Crystal, System, Method, Remark, (+1/0) charge transition level above the VBM of amorphous InGa₃Zn₂O₈ [eV]
near-interfacial O_i defect in an a-Al₂O₃/a-InGa₃Zn₂O₈ stack, "1.2 Å into the amorphous Al2O3 from interface 2, bonded to 1 Ga + 1 O + 1 Zn at charge +2, bonded to 2 Al + 1 Zn at charge -2", DFT-r2SCAN, one site in one model; one charge is only metastable; the glass itself may hold the carrier; not converged with the cell's size; its depth differs with its charge; the same calculation in HSE06 missed its lab check, -0.35